formula, symmetry, functional, result
triclinic BiInTa2O8 (bismuth indium tantalum oxide), "P-1, No. 2", r²SCAN shifted to the HSE06 gap, refractive index at 589 nm (at 15° from b) 2.25; refractive index at 589 nm (at 25° from c) 2.28; refractive index at 589 nm (nearly perpendicular to the bc plane) 2.33
FeAsP, Pmn21, r²SCAN shifted to the HSE06 gap, refractive index at 589 nm (along a) 4.39; refractive index at 589 nm (along b) 4.61; refractive index at 589 nm (along c) 4.92
monoclinic C10H10Li2O8S2, "P21/c, No. 14", r²SCAN+rVV10 shifted to the HSE06 gap, refractive index at 589 nm (along c) 1.61; refractive index at 589 nm (perpendicular to the bc plane) 1.87; refractive index at 589 nm (along b) 1.91
monoclinic Ag2SiSe3, "Cc, No. 9", r²SCAN+rVV10 shifted to the HSE06 gap, refractive index at 589 nm (at 9° from a) 2.87; refractive index at 589 nm (nearly perpendicular to the ab plane) 3.11; refractive index at 589 nm (along b) 3.13
CsKFe2I8, C2/m, r²SCAN+U+rVV10 shifted to the HSE06 gap, refractive index at 589 nm (at 23° from c) 2.24; refractive index at 589 nm (along b) 2.26; refractive index at 589 nm (at 13° from a) 2.31
rhombohedral Na4AgBr5 (sodium silver bromide), "R-3m, No. 166", r²SCAN+rVV10 shifted to the HSE06 gap, refractive index at 589 nm (across c) 1.81; refractive index at 589 nm (along c) 1.80
EuAl3(BO3)4, C2, r²SCAN shifted to the HSE06 gap, refractive index at 589 nm (at 48° from c) 1.70; refractive index at 589 nm (along b) 1.84; refractive index at 589 nm (at 24° from a) 1.86
C11H20PPd, P-1, r²SCAN+rVV10 shifted to the HSE06 gap, refractive index at 589 nm (at 50° from a) 1.76; refractive index at 589 nm (at 37° from b) 1.93; refractive index at 589 nm (at 41° from a) 2.08